crystal	symmetry	method	modulus of elasticity in shear [GPa]	elastic modulus (E) [GPa]
HfTi2O6	C2/m, no. 12	r2SCAN+U	78	203